First-principles data

## Rb$_{6}$Sn$_{2}$O$_{3}$Br$_{4}$ (P-3m1)
r²SCAN+rVV10 results
volume per atom: 29.3 Å³/atom

## ZnSiF$_{6}$ (R-3)
r²SCAN+rVV10 results
volume per atom: 10.6 Å³/atom

## Mg$_{8}$TaO$_{3}$(SO$_{4}$)$_{7}$F (Cm)
r²SCAN0 results
volume per atom: 11.2 Å³/atom

## Rb3Mg2ZnAs3 (Cmcm)
HSE06+D3 results
volume per atom: 28.9 Å³/atom

## HfSnO3 (R-3)
r²SCAN+rVV10 results
volume per atom: 17.0 Å³/atom

## GaAlSeS (R3m)
r²SCAN results
volume per atom: 24.1 Å³/atom

## NaErPd$_{6}$O$_{8}$ (Pm-3)
r²SCAN results
volume per atom: 11.8 Å³/atom

## Zn$_{2}$Al$_{2}$Se$_{5}$ (Cc)
HSEsol results
volume per atom: 23.3 Å³/atom

## CaPtIn$_{2}$ (Cmcm)
r²SCAN results
volume per atom: 22.7 Å³/atom

## CaBeC (P4/nmm)
HSEsol results
volume per atom: 14.1 Å³/atom

## CaZnO2 (R-3m)
HSE06 results
volume per atom: 11.6 Å³/atom

## HfZrN2 (P63/mmc)
r²SCAN results
volume per atom: 11.8 Å³/atom

## Sc$_{16}$SnSi$_{15}$O$_{56}$ (R-3m)
r²SCAN results
volume per atom: 9.3 Å³/atom

## Ta$_{2}$CTe$_{2}$ (R-3m)
rev-vdW-DF2 results
volume per atom: 19.4 Å³/atom

## CuGeAsS (R3m)
HSE06 results
volume per atom: 20.3 Å³/atom

## Y$_{12}$AuNb$_{3}$O$_{28}$ (P2)
HSE06 results
volume per atom: 13.2 Å³/atom